[r²SCAN on r²SCAN+rVV10 geometries] bare Ir(111) slab, surface Ir atom (bonded to 9 Ir, and to C of the adsorbate; 0.1 Å above the adsorbate-free surface's top heavy atom) beside intact adsorbed CoCp(CO)2, adsorption density 0.98 nm⁻² (remark: partly dissociated, with a bond stretched by over 18%; at best metastable, as a reacted form is lower): atoms-in-molecules (AIM) charge on Ir in the ground state = 0.03 e, net Bader charge of the core-ionized iridium atom, core-hole charge included = -0.13 e